[GGA-PBEsol] K2CdSiSe4 (I-42m): εs = 7.9
[GGA-PBEsol] CaMg2S3 (Immm): εs = 16.7
[r²SCAN] CsHgInCl6 (P312): εs = 7.8
[r²SCAN] ordered Na2ZrSe1.5S1.5 (Cm): εs = 18.7
[r²SCAN] GaAl3PAs3 (Cm), -1.5% biaxial strain in the (010) plane: εs = 10.5
[r²SCAN+D3(BJ)-ATM] CaAlNO (Pmc21): εs = 8.9
[r²SCAN+D3(BJ)-ATM] Na3Ag2AuF6 (C2/m): εs = 5.4
[GGA-PBEsol] RbCd2BO3Cl2 (R32): εs = 6.1
[GGA-PBEsol] AgInCl4 (I-4): εs = 5.9
[GGA-PBEsol] CsNaPbF6 (P312): εs = 5.2
[GGA-PBEsol] Sr2TlIO6 (R3): εs = 12.8
[r²SCAN] ScHfTaO6 (P42nm), uniaxial strain ∥ [100]: +1.5%: εs = 31.2